| compound | symmetry | theory | theoretical Eg [eV] |
|---|---|---|---|
| intermetallic LaZn2Ga4 | #115 | PBEsol | 0.00 |